First-principles data

compound	case	method	remark	result
fragmentation of surface-bound SiH3N(CH3)2 into surface-bound N(CH3)2 and SiH3 on silicon-terminated Mo3Si(110) with 8.9 predeposited silicon atoms per square nanometer	1.35 nm² cell	rev-vdW-DF2	-	N-Si bond length in the transition state (breaking bond) 2.40 Å; transition-state imaginary-mode wavenumber with immobile slab atoms, sign dropped 153 cm^-1; transition-state net Bader charge of the adsorbate -0.38 e; ZPE correction to the forward barrier -0.05 eV
first transition state in the aqueous cleavage of the Sc-N bond of Sc(OH)F(H2O)-NHSc(OH)2(H2O) (a cluster model of ScN) by H2O2 (keeping its O-O bond)	3 further explicit waters, etchant at 1 mol/L, a path on which the metal first binds the new group; at this point: Sc-O forms and H transfer	ωB97M-V/SMD//B3LYP-D4	-	Sc-N Wiberg bond order (bond to the leaving group) 0.50; intrinsic atomic orbital (IAO) charge on the Sc center 1.45 e; IAO atomic charge on the departing N atom -1.01 e; WBI(Sc–O, forming) 0.14
AlN(0001) with 3/4 ML of F (1 ML = one per top-layer Al atom)	surface F atom (bonded to Al, and to W of the adsorbate; level with the adsorbate-free surface's top heavy atom) beside intact adsorbed WF6, coverage 1.00 per nm²	HSE06 ΔSCF on r2SCAN+rVV10 geometries	its lab check passed, but had no case like this; the slab has an unscreened polarization field; the slab's own field lowers the top's lines by roughly 0.55 eV against the substrate's; a bond of the surface opens	BE(F 1s) relative to E_vac of the surface prior to adsorption (single-line experimental calibration) 693.46 eV
first intermediate in the aqueous cleavage of the Si-P bond of SiF3-PH2 (a cluster model of phosphorus-doped silicon) by F⁻	3 further explicit waters, etchant at 1 mol/L, associative path; at this point: adduct	B3LYP-D4/C-PCM	-	length of the Si–P bond to the leaving group 2.261 Å
an extra Ag atom in amorphous SiO2 with one OH group to six Si	Fermi level at mid-gap	DFT (r2SCAN)	not checked against measurements; the glass is a bond-switching model	most stable charge state 1 e
the sublimation 1/2 In2(C5H9O2)2(C4H9)4(s) → InC13H27O2(g) (C5H9O2 has SMILES [O-]CC1CCCO1, C4H9 has SMILES [CH2-]C(C)C)	molecular crystal, space group P-1, 1 formula unit per primitive cell, hypothetical packing copied from the Al analogue	rev-vdW-DF2	this method missed its lab check on differences between like compounds; probably too high, as the crystal has no thermal expansion or disorder	Δ_subS at 298 K and 1 bar 253 J/(mol K)
AlHCl2 adsorbed on Al/Ru-terminated RuAl(110)	-	rev-vdW-DF2	some starts fell apart, so it may be short-lived	change in zero-point energy upon adsorption 0.01 eV; sum of net atomic Bader charges over the adsorbate 0.13 e; Δφ on adsorption at 1.01 nm² per adsorbate 0.46 eV; largest harmonic frequency of the adsorbed species 1675 cm^-1
fluorinated β-Ga2O3 (010) surface with an F coverage of 11.6 nm⁻²	ligand transfer F* + SiHCl(CH3)2 → H* + SiFCl(CH3)2, which hands H to a top Ga atom (originally bonded to 3 F and 2 O), 1.37 nm² cell	HSE06-D3(BJ)//r2SCAN+rVV10	r2SCAN+rVV10 missed its lab check on barriers; a more strongly bound state lies off this path; the surface is metastable, as it has a lower form	overall barrier including desorption (largest rise from any state to a later one) 0.93 eV